Calculated properties

With r2SCAN+D3(BJ), we obtain for a phosphorus substitutional on selenium (site 2 of 7) in monoclinic Pt3TiSSe7 (Pm) (1 in every 14 substituted) a density of states N(E) averaged over approximately EF ± 0.4 eV of 0.190 states/eV per atom. With PBE+D3(BJ), we obtain for monoclinic NbSeTe (Cm) a density of states N(E) averaged over approximately EF ± 0.4 eV of 0.421 states/eV per atom. With PW91, we obtain for Sc2AgTiN4 (P-6m2) a density of states N(E) averaged over approximately EF ± 0.4 eV of 0.208 states/eV per atom. With DFT-PBEsol, we obtain for a nickel substitutional on palladium in rhombohedral PdFeSi4 (R-3m) (1 in every 4 substituted) a density of states N(E) averaged over approximately EF ± 0.4 eV of 0.456 states/eV per atom.